| Formula | Space group | System | Method | a-axis lattice constant [angstrom] | Cell parameter along the b axis [angstrom] | Lattice constant c [angstrom] | Crystal density [g/cm^3] | ⟨dNN⟩ [angstrom] | Mean Cu-site bond distance (CN = 4) [angstrom] |
|---|---|---|---|---|---|---|---|---|---|
| CuSe2Br6 | No. 2 | at 1 GPa | r2SCAN+D3(BJ) | 3.982 | 7.576 | 8.692 | 4.689 | 2.355 | 2.423 |